{"compound": "hexagonal germania", "system": "pair made of Hf incorporated on the Ge sublattice and Si incorporated on the Ge sublattice, charge +1, spin 1/2, about C1 symmetry, nucleus: Ge with 4 O at 1.73 to 1.76 Å, 3.48 Å from the atom with the most spin", "method": "HSE", "remark": "HSE06, which gave the structure, may spread the hole too far", "quadrupole coupling eQVzz/h of ⁷³Ge [MHz]": -27.4, "field-gradient asymmetry η": 0.22, "net spin on the atom (in its Voronoi cell) [electrons]": -0.002, "net s spin on the atom (in its PAW sphere) [electrons]": -0.001, "net p spin on the atom (in its PAW sphere) [electrons]": -0.002, "net d spin on the atom (in its PAW sphere) [electrons]": 0.001}